Computed values

When interstitial Li in rutile TiO2 (P42/mnm) is calculated with r²SCAN, the Q_Bader(Li), q = +1 is 0.88 e.
We ran r²SCAN on Li on Hf's site in HfO2 (Pca21) and found that its Q_Bader(Li), q = 0 is 0.91 e, its Q_Bader(Li), q = -1 is 0.91 e and its Q_Bader(Li), q = -3 is 0.92 e.